DFT results

fcc Cu / LDA / C44 99.78 GPa / νH 0.349 / longitudinal wave velocity of the polycrystalline aggregate 5.335 km s⁻¹ / speed of sound (shear waves, polycrystal) 2.572 km s⁻¹ / Debye temperature from elastic constants 387.8 K; vs experiment: C44 75 GPa (single crystal, 300 K), Poisson's ratio 0.343 (rolled), longitudinal speed of sound 4660 m/s (sheet, grade M-1, acoustic wave velocities), transverse speed of sound 2.25 km/s (torsion wave in bar), Debye temperature 315 K (3-layer polytype, calorimetric, Debye curve matched to heat capacity at half of 3R)
MgBaRb₂P₂O₈ (#164) / SevenNet-0+D3(BJ) (machine-learned potential) / C44 25.14 GPa / νH 0.297 / longitudinal wave velocity of the polycrystalline aggregate 5.241 km s⁻¹ / speed of sound (shear waves, polycrystal) 2.815 km s⁻¹ / Debye temperature from elastic constants 387.8 K